Calculated properties

- Na4MgZnCl4Br4 (Immm): hybrid DFT (HSE06) formation energy from the elements -1.69 eV atom⁻¹
- AgIn (P21/m): DFT (r2SCAN) (remark: doubtful: it includes the strain energy of another functional's geometry) formation energy from the elements -0.01 eV atom⁻¹
- Ti4Ru (R-3m): PET-OMat-S (machine-learned potential) formation energy from the elements -0.33 eV atom⁻¹
- SrCaSn (F-43m): WC (remark: doubtful: it includes the strain energy of another functional's geometry) formation energy from the elements -0.63 eV atom⁻¹
- Na9Ag3Sb4O16 (P2): DFT (PBEsol) formation energy from the elements -1.42 eV atom⁻¹
- Zr4Pd3PtSnGeSi2 (Cm): DFT (PBEsol) formation energy from the elements -0.87 eV atom⁻¹
- Rb4Mg4Bi3As (I4mm): hybrid DFT (HSE06) formation energy from the elements -0.61 eV atom⁻¹
- TaMo2CN2 (P-6m2): DFT (PBEsol) formation energy from the elements -0.73 eV atom⁻¹
- Sr3Li2AuSn3 (R32): PET-OMAD-S (machine-learned potential) formation energy from the elements -0.60 eV atom⁻¹
- ZrTiSe6 (P-1): MACE-MPA-0 (machine-learned potential) (remark: doubtful: it includes the strain energy of another functional's geometry) formation energy from the elements -0.92 eV atom⁻¹
- WMoGe2Si2 (Amm2): PET-MAD-S 1.6 (machine-learned potential) formation energy from the elements -0.15 eV atom⁻¹
- Nb4Ni3PtSi8 (I-42m): SOGGA formation energy from the elements -0.72 eV atom⁻¹
- Ga3Al2AsNP3 (C2221): MS-B86bl (remark: doubtful: it includes the strain energy of another functional's geometry) formation energy from the elements -0.45 eV atom⁻¹
- LaPd5Al2 (I4/mmm): hybrid DFT (HSE06) (remark: doubtful: it includes the strain energy of another functional's geometry) formation energy from the elements -1.08 eV atom⁻¹
- Co2PtSi2 (P4/mbm): r2SCAN-L (remark: doubtful: it includes the strain energy of another functional's geometry) formation energy from the elements -0.37 eV atom⁻¹
- Co2AgCu3 (P3m1): PET-OMat-S (machine-learned potential) formation energy from the elements 0.14 eV atom⁻¹
- Cd3HgMg4S2Se6 (Cm): hybrid DFT (HSE06) formation energy from the elements -1.03 eV atom⁻¹
- K2HOBr (P21/m): DFT (LDA) (remark: doubtful: it includes the strain energy of another functional's geometry) formation energy from the elements -1.75 eV atom⁻¹
- Pt4Pd3 (Immm): MACE-MPA-0 (machine-learned potential) formation energy from the elements -0.03 eV atom⁻¹
- Ruddlesden-Popper distrontium titanate (I4/mmm): DFT (PBEsol) formation energy from the elements -3.18 eV atom⁻¹; vs experimental value: formation enthalpy -2287.8 kJ/mol (tetragonal, 298 K)
- CsNiC2N2Br (I4/mmm): DFT (PBEsol) formation energy from the elements -0.30 eV atom⁻¹
- HgZn4Te5 (Imm2): r2SCAN+rVV10 formation energy from the elements -0.45 eV atom⁻¹
- MgZr3Ir2NiAl2 (Amm2): optB88-vdW (remark: doubtful: it includes the strain energy of another functional's geometry) formation energy from the elements -0.77 eV atom⁻¹
- TaMo5W3 (Imm2): DFT (PBEsol) formation energy from the elements -0.06 eV atom⁻¹